- P-doped 3C-SiC (F-43m) with 3.12% of the C sites substituted (1.5×10²¹ cm⁻³), periodic array of neutral dopants, at the undoped r2SCAN lattice, no spin-orbit coupling: TASK on r2SCAN geometries (remark: not checked against measurements) Fermi level above the conduction band edge 0.648 eV